Calculated properties

ordered In₀.₁₂₅Ga₀.₈₇₅N in Cm, no. 8
functional: DFT (r2SCAN)
net spin moment: 0.00 μB per atom

ordered Ba₀.₅Sr₀.₅VO₃ in P4/mmm, no. 123
functional: DFT (r2SCAN)
net spin moment: 0.20 μB per atom

CoSbTe in P2/m, no. 10
functional: DFT (r2SCAN)
net spin moment: 0.07 μB per atom

CdBe₅Se₆ in R3, no. 146
functional: hybrid DFT (HSE06)
net spin moment: 0.00 μB per atom

NbZnSi in Cmcm, no. 63
functional: DFT (r2SCAN)
net spin moment: 0.00 μB per atom

Si₃As₄O₁₂ in C2, no. 5
functional: r2SCAN+rVV10
net spin moment: 0.00 μB per atom

Sb₃Te in R3̄m, no. 166
functional: DFT (r2SCAN)
net spin moment: 0.00 μB per atom

Hf₂B₃ in Cmcm, no. 63
functional: r2SCAN+rVV10
net spin moment: 0.00 μB per atom